Ag₂GeTeSe₂ in No. 44, (121) facet | r2SCAN+rVV10 | surface energy 0.4 J/m²
yttrium indium nitride (Y₆In₂N) in No. 225, (311) facet | DFT-r2SCAN | work function 3.2 eV
BeGeN₂ in No. 33 | DD-RSH-CAM with spin-orbit coupling | computed excess of the least direct gap over the band gap by DD-RSH-CAM 0.00 eV
yttrium silicide (Y₂Si₃) in No. 44 | DFT-r2SCAN | volume 22 Å³ per atom
Lu-Pd compound Lu₃Pd in No. 62, neutral vacancy on the palladium sublattice, Pd-rich | DFT-r2SCAN | formation energy 2.6 eV
barium magnesium zinc sulfide (BaMg₈Zn₁₅S₂₄) in No. 1 | r2SCANh | formation energy -1.3 eV per atom
chalcopyrite MgGeSb₂, (211) facet | r2SCAN+rVV10 | surface energy 0.7 J/m²
Re-Co compound Re₅Co in No. 65 | DFT-r2SCAN | largest atomic moment 0.62 μB | magnetisation 0.00 T | size of the spin polarisation at Fermi level 0.00 % | lead of parallel spins over the best other order -11 meV per magnetic atom
AgAsS in No. 62 | DD-RSH-CAM with spin-orbit coupling | computed excess of the least direct gap over the band gap by DD-RSH-CAM 0.10 eV
La₈Sc₇SbO₂₄ in No. 1, no spin | DFT-HSE06 | volume 14 Å³ per atom
strontium calcium bismuth oxide (SrCa₁₅Bi₃₂O₆₄) in No. 12 | DFT-HSE06 | computed band gap with spin-orbit coupling 2.80 eV
lanthanum bismuth oxide (La₄Bi₂O) in No. 139 | DFT-r2SCAN | net magnetic moment 0.0 μB per atom